Simulation summary

According to r²SCAN on HSE06 geometries, interstitial F next to interstitial H in monoclinic ZrO2 [P21/c] (charge +1, spin 1/2, about C1 symmetry, nucleus: Zr with 7 O at 2.07 to 2.24 Å, 2.19 Å from the atom with the most spin) has a quadrupole coupling eQVzz/h of ⁹¹Zr of -33.8 MHz and a net spin on the atom (in its Voronoi cell) of -0.016 electrons.